Simulation summary

With r2SCAN+rVV10, we obtain for a β-Ga2O3(100) slab in vacuum (6 cation layers, bulk space group C2/m) (indexed on a 12.2 × 3.0 × 5.8 Å cell, 2×1 cell, bare, doped with 1 In for Ga per 35 Å² cell, dopants in the outermost cation layer) (remark: not checked against measurements) an average effective coordination number of In of 5.0, an average In bond length of 2.108 Å, an average Bader charge on the indium atoms of 1.95 e and an average bond vector change in regions remote from the dopants of 0.00 Å.